Formula	Case	Theory	Remark	Core-level C 1s binding-energy shift (relative to C bonded to H, O and C in gaseous benzaldehyde) [eV]
(101) surface of α-cristobalite SiO2 bearing 2.4 trimethylsiloxy and 2.4 OH groups per square nanometer	C atom (in C7H6O; bonded to H, O and C, and to C of the surface) of reacted benzaldehyde (turned into C8H9O (with CH3 from the slab, on Si)), adsorbate coverage of 0.61 per nm²	PBEsol ΔSCF on r²SCAN+rVV10 geometries	not checked against measurements; one of several forms of this termination; other products may be lower	-1.65